First-principles data

Task: estimate the DFT (r2SCAN) result for Nb3Pd [Pm-3n].
Answer: formation energy from the elements -0.17 eV/atom

Task: estimate the DFT (r2SCAN) result for RaMgPH [P3m1, no. 156] (+1% biaxial strain in the (0001) plane).
Answer: relative change in the (0001) interplanar spacing -0.914 %

Task: estimate the N12 result for Cd$_{2}$HgSSe$_{2}$ [P3m1, no. 156].
Answer: formation energy from the elements -0.40 eV/atom

Task: estimate the optB86b-vdW+SOC result for Ti2Fe3S4 [Cm].
Answer: DOS within ~0.4 eV of E$_{F}$ 0.765 states/eV per atom, max. atomic spin moment m$_{s}$ 2.536 μ_B and largest magnitude of the atomic orbital moment μ$_{L}$ 0.070 μ_B

Task: estimate the DFT (PBEsol) result for CaZrF6 [R-3].
Answer: lowest zone-center optical phonon frequency (negative if imaginary) 31.38 cm⁻¹, average ε$_{∞}$ 1.989, directionally averaged long-wavelength refractive index 1.410 and birefringence n$_{∥}$ − n$_{⊥}$ relative to the optic axis 0.000

Q: What does DFT (PBEsol) give for Zr$_{5}$Cr [Cmmm, no. 65] (remark: doubtful: it relaxed to a cell whose proportions differ from the given one's by over 8%)?
A: The magnetic moment is 0.06 μB per atom.

Q: What does DFT (PBEsol) give for PtCu$_{2}$ [Fm$\bar{3}$m, no. 225]?
A: The theoretical energy band gap is 0.00 eV.

Q: What does MGGAC give for Mg3HgTe4 [P-43m]?
A: The theoretical energy band gap is 2.31 eV.

Task: estimate the PET-OMAD-S (machine-learned potential) result for ordered Sn$_{0.125}$Ge$_{0.125}$Si$_{0.75}$ [Pmm2, no. 25] (at 3 GPa) (remark: without LO-TO splitting).
Answer: maximum zone-center phonon frequency (no LO-TO splitting) 495 cm⁻¹

Task: estimate the GAM result for ordered Ga$_{2}$Si$_{0.5}$Ge$_{0.5}$S [I$\bar{4}$, no. 82] (remark: doubtful).
Answer: hole eff. mass (directional harmonic avg.) 0.219 m_0

Task: estimate the r2SCAN+D3(BJ) result for Ca$_{3}$In$_{2}$As$_{4}$ [C2/m, no. 12].
Answer: formation energy from the elements -0.99 eV/atom

Task: estimate the LDA (VWN) result for ZrPt$_{2}$Ag [I4/mmm, no. 139].
Answer: theoretical energy band gap 0.00 eV